[AM05] Ag3MnSe4 [I-42m]: total magnetic moment per atom = 0.3 μB per atom
[LDA] ZrCr2S4, (001) film, thickness t ≈ 11 Å (ordered-cell indices), Se substitution at the outermost S sites: total magnetic moment per atom = 0.3 μB per atom
[LDA] CoPt2Cu, (110) film, about 8 Å thick: total magnetic moment per atom = 0.7 μB per atom
[HISS] VMoF6 [R-3], (10-10) surface, 7.4 Å film: total magnetic moment per atom = 0.6 μB per atom